DFT results

We ran r²SCAN on Fe3Al2Ge (P63/mmc) and found that its average Bader volume per Fe atom is 14.1 Å^3, its average Bader volume per Al atom is 9.8 Å^3 and its average Bader volume per Ge atom is 16.6 Å^3.
We ran r²SCAN on AgAlSi₃O₈ (P-1, no. 2) and found that its electron effective mass at 11° from [1−10] is 0.52 m_0, its electron effective mass at 10° from [111] is 0.55 m_0 and its electron effective mass along a direction 19° from [001] is 0.59 m_0.
When VF3 (I41/a) is calculated with r²SCAN+U, the magnetic moment on the vanadium atom is 1.54 μ_B.
We ran r²SCAN+rVV10 on KNdCdCl₆ (P-31c, no. 163) and found that its energy offset between the first and second valence bands is 0.00 eV.